DFT results

## Na2ScBiSb (space group P4/nmm), at 1 GPa
DFT-LDA results
density of states within about 0.2 eV of the Fermi level: 0.835 states/eV per atom

## Na2PtGeO4 (space group P-3m1), on the lattice of Na2NiGeO4
GGA-PBEsol results
density of states within about 0.2 eV of the Fermi level: 0.440 states/eV per atom

## TiPtAl2 (space group Fm-3m), -1% uniaxial strain along [110]
AM05 results
density of states within about 0.2 eV of the Fermi level: 0.843 states/eV per atom
mean Fermi velocity: 2.461 10⁵ m/s
spin polarisation near the Fermi level: 45.42 %
largest spin moment on one atom: 1.275 μB

## Ti2CoAl3 (space group P4mm), at 2.5 GPa
WC results
density of states within about 0.2 eV of the Fermi level: 0.798 states/eV per atom

## YGaSn (space group P-62m)
GGA-PBE results
density of states within about 0.2 eV of the Fermi level: 0.445 states/eV per atom

## VNF (space group Cmmm), on the lattice of NbNF
GGA-PBE results
density of states within about 0.2 eV of the Fermi level: 0.455 states/eV per atom
spin polarisation near the Fermi level: 100 %
largest spin moment on one atom: 1.631 μB

## Co2PBi (space group P-6m2), on the lattice of Co2PSb
DFT-LDA results
density of states within about 0.2 eV of the Fermi level: 0.680 states/eV per atom
mean Fermi velocity: 4.370 10⁵ m/s

## HfRhGe (space group P-62m), -3% biaxial strain in the (10-10) plane
r²SCAN results
density of states within about 0.2 eV of the Fermi level: 0.617 states/eV per atom
energy relative to the unstrained cell: 28.87 meV/atom
mean in-plane stress, positive in tension: -9.676 GPa